Calculated properties

Crystal; Symmetry; System; Functional; Remark; Result
Ni6AuIn3Sn2; Pmm2; Si substituting for Sn (site 1 of 2), 1 in 4; r²SCAN+SOC; doubtful: it includes the strain energy of another functional's geometry; substitution energy E_sub 0.06 eV
Y2Sc4Ge3O2; I4/mmm; -; DFT-HSE06; -; electronic density of states near the Fermi level (within about 0.4 eV) 0.413 states/eV per atom
Rb2TiBr4I2; C2/m; (110)-oriented surface, d_slab = 12.4 Å; DFT-PBEsol; -; EA 4.62 eV
Mn2CoGa; F-43m; bismuth-for-gallium substitution, substituted fraction x = 1/8; PBEsol+DMFT; -; "maximum long-time d-shell magnetic moment in the paramagnetic phase 3.389 μ_B; largest unscreened (instantaneous) d-shell local moment 3.582 μ_B"
CuGa5Te8; P-42m; neutral antisite copper on the gallium sublattice (site 1 of 2), 28-atom supercell, elemental reference states; MACE-MPA-0 (machine-learned potential); -; formation energy 0.67 eV
Hf6PtP2; P-62m; -; DFT-PBEsol; -; cell volume per atom 18.3 Å³/atom
Pb2HfTiO6; P-1; nitrogen-for-oxygen substitution (site 6 of 6), substituted fraction x = 1/24; r²SCAN+rVV10; -; computed electronic gap between occupied and empty levels 1.096 eV
Y3Ag2Al; P-3m1; -; PET-OMat-S (machine-learned potential); -; minimum optical phonon frequency ω_min at the Γ point (imaginary modes negative) 55.75 cm-1
Rb2AgCl7; C2/m; (100)-oriented surface, d_slab = 10.0 Å; DFT-r2SCAN; -; surface energy σ 0.18 J m⁻²
HgZn2S3; P3m1; -; r²SCAN+SOC; -; effective mass of electrons 0.14 m0
VPt5Ni6; Immm; (001) surface, 11.3 Å film; DFT-PBEsol; -; work function φ 5.29 eV
ordered InAs0.25Sb0.75; Pmm2; neutral missing arsenic atom, 32-site supercell; DFT-r2SCAN; -; "mean outward NN displacement Δr around the defect -0.342 angstrom; largest displacement magnitude among host-lattice atoms 0.628 angstrom"